Calculated properties

* low-density non-crystalline InGaZnO<sub>4</sub> (mass density 5.24 g/cm³), O atom (bonded to 1 In and 2 Zn; to 1 In, 2 Ga and 1 Zn without the defect; 2.66 Å from the defect) at an O vacancy (charge +2; the missing O was bonded to 2 In and 2 Zn; nearest metals Zn at 2.3 Å, Zn at 3.1 Å, In at 3.1 Å and In at 3.2 Å): HSE06 on r²SCAN geometries (remark: such values missed their lab check; a learned potential made the glass) ¹⁷O quadrupole coupling constant (C_Q) 5.21 MHz